First-principles data

RuFeRhGa (F-43m) / GGA-PBEsol / E_f: -0.27 eV atom⁻¹
CrPt6Ga (P4/mmm), Sn substituting for Ga, 1 in 4 / MACE-MPA-0 (machine-learned potential) / energy of substitution: 0.43 eV
CuBiO₂ (copper bismuth oxide) (C2/m), (010) face, 7.2 Å thick layer / r2SCAN+D3(BJ) / theoretical VBM–CBM gap: 1.57 eV
NaTaOCl₄ (C2/m) / MACE-MPA-0+D3(BJ) (machine-learned potential) / lowest optical-branch frequency at the BZ center (negative for an imaginary mode): -49.55 cm-1
V₅Pd intermetallic (C2/m), (110) face, 11.4 Å thick layer / r2SCAN+SOC / DOS within ~0.2 eV of EF: 0.929 states/eV per atom
ordered MgIn₀.₈Al₀.₂ (P4/mmm), (110) face, 4.5 Å thick layer / GGA-PBEsol / work function: 3.82 eV
TaPtSe₅ (tantalum platinum selenide) (Cmcm), free-standing 2D crystal, 2-layer / r2SCAN+D3(BJ) / work function: 5.58 eV
SrAg₄ intermetallic (I4/mmm), (100) face, 6.4 Å thick layer / v2-sregTM (remark: doubtful) / DOS within ~0.2 eV of EF: 0.384 states/eV per atom